Computed values

Calculations on Hf2BCl2 (R-3m) with r²SCAN+rVV10 yield an interband imaginary permittivity ε″ at 3 eV of 2.3 and an interband imaginary permittivity ε″ at 5 eV of 4.4.
Calculations on Sr2CaIn2Bi4 (C2/m) with r²SCAN+rVV10 yield an interband imaginary permittivity ε″ at 3 eV of 20 and an interband imaginary permittivity ε″ at 5 eV of 5.9.
Calculations on Mn3Ni (P63/mmc) with DFT (r2SCAN) yield an interband imaginary permittivity ε″ at 0.5 eV of 34, an interband imaginary permittivity ε″ at 0.75 eV of 32, an interband imaginary permittivity ε″ at 1 eV of 30, an interband imaginary permittivity ε″ at 1.25 eV of 30, an interband imaginary permittivity ε″ at 1.5 eV of 29 and an interband imaginary permittivity ε″ at 2 eV of 25.
Calculations on HfZr3C2Te2 (P3m1) with DFT (r2SCAN) yield an interband imaginary permittivity ε″ at 3 eV of 9.6 and an interband imaginary permittivity ε″ at 5 eV of 12.
With DFT (r2SCAN), we obtain for Pt2Ag2Au5 (P-1) an interband imaginary permittivity ε″ at 3 eV of 9.2 and an interband imaginary permittivity ε″ at 5 eV of 5.3.
Calculations on Y2Zn2Ga (C2/m) with DFT (r2SCAN) yield an interband imaginary permittivity ε″ at 0.5 eV of 75, an interband imaginary permittivity ε″ at 0.75 eV of 50, an interband imaginary permittivity ε″ at 1 eV of 42, an interband imaginary permittivity ε″ at 1.25 eV of 29, an interband imaginary permittivity ε″ at 1.5 eV of 20 and an interband imaginary permittivity ε″ at 2 eV of 14.
With DFT (r2SCAN), we obtain for La2Pt2GeAs (P-6m2) an interband imaginary permittivity ε″ at 3 eV of 10 and an interband imaginary permittivity ε″ at 5 eV of 7.5.
Calculations on Yb7Co4InGe12 (P4/m) with DFT (r2SCAN) yield an interband imaginary permittivity ε″ at 0.5 eV of 66, an interband imaginary permittivity ε″ at 0.75 eV of 35, an interband imaginary permittivity ε″ at 1 eV of 27, an interband imaginary permittivity ε″ at 1.25 eV of 20, an interband imaginary permittivity ε″ at 1.5 eV of 19 and an interband imaginary permittivity ε″ at 2 eV of 15.
Calculations on PtInTeO6 (P42nm) with DFT (r2SCAN) yield an interband imaginary permittivity ε″ at 3 eV of 3.9 and an interband imaginary permittivity ε″ at 5 eV of 4.2.
With DFT (r2SCAN), we obtain for MoRu3 (P-6m2) an interband imaginary permittivity ε″ at 0.5 eV of 121, an interband imaginary permittivity ε″ at 0.75 eV of 70, an interband imaginary permittivity ε″ at 1 eV of 47, an interband imaginary permittivity ε″ at 1.25 eV of 48, an interband imaginary permittivity ε″ at 1.5 eV of 51 and an interband imaginary permittivity ε″ at 2 eV of 43.
Calculations on Sc3InS (Pm-3m) with DFT (r2SCAN) yield an interband imaginary permittivity ε″ at 0.5 eV of 21, an interband imaginary permittivity ε″ at 0.75 eV of 11, an interband imaginary permittivity ε″ at 1 eV of 10, an interband imaginary permittivity ε″ at 1.25 eV of 17, an interband imaginary permittivity ε″ at 1.5 eV of 24 and an interband imaginary permittivity ε″ at 2 eV of 24.
With DFT (r2SCAN), we obtain for Nb4Zn2C (Fd-3m) an interband imaginary permittivity ε″ at 3 eV of 18 and an interband imaginary permittivity ε″ at 5 eV of 9.5.
With DFT (r2SCAN), we obtain for CoNi6Al (P4/mmm) an interband imaginary permittivity ε″ at 0.5 eV of 58, an interband imaginary permittivity ε″ at 0.75 eV of 87, an interband imaginary permittivity ε″ at 1 eV of 59, an interband imaginary permittivity ε″ at 1.25 eV of 47, an interband imaginary permittivity ε″ at 1.5 eV of 33 and an interband imaginary permittivity ε″ at 2 eV of 23.
Calculations on SrNi2Sn (P63/mmc) with DFT (r2SCAN) yield an interband imaginary permittivity ε″ at 0.5 eV of 3.3, an interband imaginary permittivity ε″ at 0.75 eV of 3.8, an interband imaginary permittivity ε″ at 1 eV of 6.1, an interband imaginary permittivity ε″ at 1.25 eV of 16, an interband imaginary permittivity ε″ at 1.5 eV of 12 and an interband imaginary permittivity ε″ at 2 eV of 10.
With DFT (r2SCAN), we obtain for La2NiZn3Ge4 (P-4m2) an interband imaginary permittivity ε″ at 3 eV of 13 and an interband imaginary permittivity ε″ at 5 eV of 9.0.
Calculations on Ba3Pt2 (P-3m1) with DFT (r2SCAN) yield an interband imaginary permittivity ε″ at 3 eV of 9.0 and an interband imaginary permittivity ε″ at 5 eV of 5.2.